Simulation summary

compound	symmetry	case	method	modulus of rigidity (G) [GPa]	Young's modulus [GPa]
ZnMnGeO4	P4322	-	r²SCAN+U+rVV10	73	193
Fe4AlGe	P3m1	no spin	r2SCAN	125	319
trigonal ordered ZnTe0.5S0.5	P3m1, #156	-	r²SCAN+rVV10	28	73
orthorhombic caesium tetrabromozincate	Pnma, #62	-	r²SCAN+rVV10	7	18
monoclinic Sm2PdGa3 intermetallic	Cm, #8	-	r2SCAN	46	116
tetragonal Ba2FInO3	P4/nmm, #129	-	r²SCAN+rVV10	39	102
Ba3In2O6	I4/mmm	-	r²SCAN+rVV10	43	114
tetragonal Ca5Hg3 intermetallic	I4/mcm, #140	-	r²SCAN+rVV10	10	26
NbSe3	P21/m	-	r²SCAN+rVV10	29	73
monoclinic bismuth indium sulfide Bi3InS6	P21/m, #11	-	r²SCAN+rVV10	16	42
tetragonal potassium calcium arsenide KCaAs	P4/nmm, #129	-	r²SCAN+rVV10	12	31
cubic Fe13Pt3 intermetallic	Pm-3m, #221	-	r2SCAN	74	197